PtHf2Si2 (space group P4/mbm, no. 127)
functional: PET-OMat-S (machine-learned potential)
formation energy from the elements: -0.94 eV atom⁻¹

Ag3AsSe4 (space group Pmn21), (100) surface, 4.0 Å film
functional: DFT (PBEsol)
electron affinity: 4.77 eV

Ga2Co5Mn (space group I4/mmm, no. 139), (100) facet, 8.0 Å thin film
functional: HISS
calculated bandgap: 0.00 eV

GaAl2As3 (space group P63mc), (10-10) surface, 6.9 Å film
functional: r2SCAN meta-GGA
surface energy γ: 0.70 J m⁻²

AgInTe2 (space group I-42d), Mn substituting for Ag, 1 in 8
functional: N12
net μ_spin per cell: 4.073 Bohr magnetons
largest single-site spin moment (m_max): 3.722 Bohr magnetons

MgPt7Ge2Bi2 (space group Fmmm), Sb substituting for Ge, 1 in 4
functional: r2SCAN meta-GGA
lattice constant a: 5.604 Å
length of lattice vector b: 5.608 Å
c-axis length: 30.55 Å
average distance from the impurity site to the 5 nearest atoms: 2.599 Å
lattice volume change on a per-atom basis: 1.626 %

Mo2WNb (space group Immm, no. 71), (100) facet, 11.1 Å thin film
functional: optB88-vdW
remark: doubtful: it includes the strain energy of another functional's geometry
surface energy γ: 3.55 J m⁻²

WSTe (space group P1, no. 1), antimony substitutional on tellurium (site 1 of 4), 1-in-8 replacement
functional: rVV10
remark: doubtful: it relaxed to a cell whose proportions differ from the given one's by over 8%
energy of substitution: 0.92 eV

BaLaNO (space group R3m), Sr substituting for La, 1 in 7
functional: DFT (PBEsol)
remark: doubtful
net μ_spin per cell: 0.567 Bohr magnetons
largest single-site spin moment (m_max): 0.064 Bohr magnetons

Y2V2O7 (space group C2/m)
functional: r2SCAN meta-GGA
lattice constant a: 6.689 Å
length of lattice vector b: 9.394 Å
c-axis length: 5.130 Å
D_calc: 4.109 g/cc
average nearest-neighbor distance: 1.869 Å
β (conventional cell): 100.9 °

Ga4ZnCu3Ca2 (space group P-4m2, no. 115)
functional: r2SCAN meta-GGA
lattice constant a: 4.171 Å
c-axis length: 10.18 Å

Pt4Rh4V (space group I4/mmm, no. 139)
functional: EV93
electronic DOS in a window of about ±0.2 eV centered on the Fermi energy: 0.874 states/eV per atom

AlCr (space group Pnma, no. 62), (010) facet, 4.1 Å thin film
functional: PBEsol+SOC
magnetization M: 0.08 μ_B/atom

Ti6CuAl5 (space group Cmmm), Mo substituting for Ti (next to 6 Al, 2 Cu and 4 Ti), 1 in 18
functional: DFT-LDA
electronic DOS in a window of about ±0.4 eV centered on the Fermi energy: 0.886 states/eV per atom

Rh2CaGe2 (space group I4/mmm, no. 139), zirconium substitutional on calcium, 1-in-5 replacement
functional: HSE06 hybrid DFT
energy of substitution: 0.78 eV

HgSnS (space group P3m1), (11-20) surface, 9.9 Å film
functional: r2SCAN meta-GGA
ionization energy: 4.91 eV

Ni2Co3Rh (space group P3m1, no. 156)
functional: r2SCAN meta-GGA
magnetization M: 1.29 μ_B/atom

PtNiCu2 (space group I-4m2), neutral Pt vacancy, 32-atom cell, from the pure elements
functional: r2SCAN meta-GGA
remark: doubtful: the cells may be in different spin or electronic states, so their differences needn't come from the stated change
E_f: 1.43 eV

MnLa4OS6 (space group P63mc, no. 186)
functional: r2SCAN meta-GGA
remark: not the ground state
largest single-site spin moment (m_max): 4.398 Bohr magnetons

InPd7Sb2 (space group I4/mmm, no. 139), (100) facet, 8.0 Å thin film
functional: HSE06 hybrid DFT
remark: doubtful: it includes the strain energy of another functional's geometry
surface energy γ: 1.06 J m⁻²

Sr3Pd6Sn3As2P (space group Fmm2)
functional: DFT (PBEsol)
electronic DOS in a window of about ±0.4 eV centered on the Fermi energy: 0.456 states/eV per atom
excess enthalpy over a mechanical mixture of I4mm SrPd2SnP and I4mm SrPd2SnAs: -3.453 meV/atom

CrNbTe5 (space group P21/m, no. 11), (010) facet, 5.7 Å thin film
functional: DFT (PBEsol)
surface energy γ: 0.70 J m⁻²

ordered Si0.625Ge0.375N2 (space group P-1, no. 2)
functional: HSE06 hybrid DFT
D_calc: 5.284 g/cc
average nearest-neighbor distance: 1.606 Å
lattice constant a: 6.367 Å
length of lattice vector b: 6.371 Å
c-axis length: 6.371 Å
mean Si–neighbor distance (6 nearest neighbors): 1.902 Å

PdCo6 (space group I4/mmm, no. 139), (100) facet, 6.3 Å thin film
functional: vdW-DF
magnetization M: 1.54 μ_B/atom